DFT results

With DFT (r2SCAN), we obtain for BaNb2N4 in Cc, monoclinic an elastic constant (C44) of 30.5 GPa, an elastic constant (C55) of 31.0 GPa, an elastic constant (C66) of 22.4 GPa, an elastic constant (C15) of 3.2 GPa, an elastic constant (C25) of -3.4 GPa and an elastic constant (C35) of -0.3 GPa.
Calculations on C5H10ErNO8 in P21, monoclinic with r²SCAN+rVV10 yield an elastic constant (C46) of 0.8 GPa.